DFT results

When an O vacancy close to the SiO<sub>2</sub>/Si<sub>0.5</sub>Ge<sub>0.5</sub>(001) interface, with unstrained Si<sub>0.5</sub>Ge<sub>0.5</sub> (3.1 Å into the amorphous SiO2 from interface 1, at a site bonded to 2 Si) is calculated with HISS (remark: one site in one model; one charge is only metastable; the same calculation in HSE06 missed its lab check), the thermodynamic charge transition level ε(+1/0) referenced to the Si<sub>0.5</sub>Ge<sub>0.5</sub> valence band maximum is -2.52 eV.